crystal	space group	system	method	remark	result
ZnInGaO4	R3m	Be on Ga's site, ordered model, charge -1, no free-carrier scattering, 1e20 defects/cm³	PBEsol (partly with r²SCAN force constants) + T-matrix and Boltzmann transport	the same calculation in r2SCAN missed its lab check on dopants that give free carriers; the defect's scattering is probably a little low; the real, disordered material conducts heat much less well	average rate of phonon scattering by defects at 1 THz 0.39 ns⁻¹; average rate of phonon scattering by defects at 1.5 THz 2.7 ns⁻¹
4H-carborundum	-	Al_i, 4H phase, 1 × 10^20 cm^-3 of defects with charge +1, ignoring phonon scattering by free carriers	HSE06 (partly with r²SCAN force constants) + T-matrix and Boltzmann transport	the same calculation in r2SCAN missed its lab check on dopants that give free carriers; the defect's scattering is probably a little low; from a small supercell, whose images affect the defect strongly	average rate of phonon scattering by defects at 2 THz 0.30 ns⁻¹; average rate of phonon scattering by defects at 3 THz 1.8 ns⁻¹; average rate of phonon scattering by defects at 4 THz 8.2 ns⁻¹; average rate of phonon scattering by defects at 6 THz 140 ns⁻¹; average rate of phonon scattering by defects at 8 THz 150 ns⁻¹; average rate of phonon scattering by defects at 12 THz 190 ns⁻¹